K<sub>2</sub>NaCl<sub>3</sub> in I4/mmm by DFT (r2SCAN) → E<sub>f</sub> -2.16 eV/atom
AlCoLa in C2/m by MS-PBEl (remark: doubtful: it includes the strain energy of another functional's geometry) → E<sub>f</sub> -0.36 eV/atom
Al<sub>4</sub>PdLaGe<sub>2</sub> in R-3m by DFT (r2SCAN) → E<sub>f</sub> -0.64 eV/atom
V4CN3 in Pmm2 by hybrid DFT (HSE06) (remark: doubtful: it includes the strain energy of another functional's geometry) → E<sub>f</sub> -1.02 eV/atom
SnHfSi<sub>2</sub>O<sub>8</sub> in I-4m2 by DFT-PBEsol → E<sub>f</sub> -2.71 eV/atom
Ag3In2GaO6 in C2/m by hybrid DFT (HSE06) → E<sub>f</sub> -1.13 eV/atom
Pb<sub>2</sub>BaTe<sub>3</sub> in P-3m1 by rVV10+SOC → E<sub>f</sub> -0.79 eV/atom
CuCoP in P4/nmm by DFT (r2SCAN) → E<sub>f</sub> -0.27 eV/atom
Al<sub>4</sub>NPAs<sub>2</sub> in P-42m by DFT (r2SCAN) → E<sub>f</sub> -0.67 eV/atom
CoSrSi in P4/nmm by PET-OMat-S (machine-learned potential) → E<sub>f</sub> -0.47 eV/atom
AgNaS in P4/nmm by DFT-PBEsol → E<sub>f</sub> -0.60 eV/atom
NiMo in Pmma by MS1 → E<sub>f</sub> 0.01 eV/atom
Ag3SbS2Se2 in C2 by r2SCAN+D4 (remark: doubtful: it includes the strain energy of another functional's geometry) → E<sub>f</sub> -0.17 eV/atom
ordered CsSnCl<sub>2.5</sub>I<sub>0.5</sub> in Amm2 by hybrid DFT (HSE06) → E<sub>f</sub> -1.44 eV/atom
CuCaSi<sub>2</sub> in P6<sub>3</sub>/mmc by hybrid DFT (HSE06) (remark: doubtful: it includes the strain energy of another functional's geometry) → E<sub>f</sub> -0.20 eV/atom
InHf<sub>2</sub>B<sub>2</sub> in Cmmm by DFT (r2SCAN) → E<sub>f</sub> -0.67 eV/atom
Al<sub>2</sub>MoNb<sub>3</sub>C<sub>2</sub> in P3m1 by TM (remark: doubtful: it includes the strain energy of another functional's geometry) → E<sub>f</sub> -0.51 eV/atom
TiPtPdZn in I-4m2 by hybrid DFT (HSE06) (remark: doubtful: it includes the strain energy of another functional's geometry) → E<sub>f</sub> -0.88 eV/atom
Mg<sub>2</sub>SiGeP<sub>3</sub>Bi in P1 by r2SCAN+SOC → E<sub>f</sub> -0.28 eV/atom
ordered Sn<sub>0.25</sub>Si<sub>0.625</sub>Ge<sub>0.125</sub> in Pm by r2SCAN+rVV10 (remark: doubtful: it includes the strain energy of another functional's geometry) → E<sub>f</sub> 0.13 eV/atom
Zn<sub>2</sub>MgBeTe<sub>4</sub> in P-42m by DFT (r2SCAN) → E<sub>f</sub> -0.63 eV/atom
Zn5STe4 in R3m by r2SCAN+SOC (remark: doubtful: it includes the strain energy of another functional's geometry) → E<sub>f</sub> -0.59 eV/atom
AuNaS<sub>2</sub> in P4/mbm by DFT-PBEsol → E<sub>f</sub> -0.49 eV/atom
Al<sub>4</sub>GaBP<sub>6</sub> in Cm by PBEsol+D3(BJ) (remark: doubtful: it includes the strain energy of another functional's geometry) → E<sub>f</sub> -0.35 eV/atom
Cu<sub>2</sub>RhPt in Cmmm by DFT-PBEsol → E<sub>f</sub> 0.03 eV/atom
Pb<sub>4</sub>Fe<sub>2</sub>RuIrSr<sub>2</sub> in C222 by DFT-PBEsol → E<sub>f</sub> 0.17 eV/atom
Al<sub>2</sub>Hf in Cmmm by hybrid DFT (HSE06) → E<sub>f</sub> -0.48 eV/atom
Zn<sub>2</sub>CaPI<sub>3</sub> in Pm by PET-OMAD-S+D3(BJ) (machine-learned potential) → E<sub>f</sub> -0.92 eV/atom
AuCu<sub>2</sub>Ir<sub>6</sub>Ta<sub>3</sub> in Immm by GAM → E<sub>f</sub> -0.29 eV/atom
Cu<sub>2</sub>Ti<sub>3</sub> in I4/mmm by DFT (r2SCAN) → E<sub>f</sub> -0.08 eV/atom
CuTiSi<sub>2</sub> in P4/nmm by BLYP (remark: doubtful: it includes the strain energy of another functional's geometry) → E<sub>f</sub> -0.21 eV/atom
NiCo<sub>3</sub>GeSi<sub>3</sub> in R3 by optB86b-vdW (remark: doubtful: it includes the strain energy of another functional's geometry) → E<sub>f</sub> -0.46 eV/atom